Calculated properties

When Al$_6$AgTi (space group P$\bar{6}$m2) is calculated with DFT (r2SCAN), the reflectance at 450 nm is 63 %, the reflectance at 550 nm is 66 %, the reflectance at 633 nm is 64 % and the reflectance at 650 nm is 65 %.